Calculations on the reaction N2O* → NO* + N* on Mo(110) precovered with 2.7 CH2CHCH2 per nm² (1.12 nm² cell) with harmonic transition-state theory on optB88-vdW//rev-vdW-DF2 (remark: the same calculation in rev-vdW-DF2 missed its lab check on clean surfaces' barriers) yield a log10 of the backward rate constant in s⁻¹ (300 °C, per site at unit coverages) of -7.8 and a log10 of the reaction probability per collision from the gas (300 °C, if the layer doesn't block it) of 0.0.